First-principles data

Crystal, Case, Theory, Remark, ⁶⁷Zn quadrupole coupling constant (C_Q) [MHz], Electric-field-gradient (EFG) asymmetry η
low-density a-InGaZnO4 (ρ = 5.24 g/cm³), "Zn atom (with a share of the trapped electrons; neighbours O at 1.91 and 2.03 Å; nearest metal Ga at 2.51 Å; 1.72 Å from the defect) at an O vacancy (charge 0; the missing O was bonded to 2 In, 1 Ga and 1 Zn; nearest metals Ga at 1.6 Å, Zn at 1.7 Å, In at 2.5 Å, In at 3.2 Å and Ga at 3.8 Å)", HSE06 on r²SCAN geometries, such values missed their lab check; a learned potential made the glass, 41.2, 0.56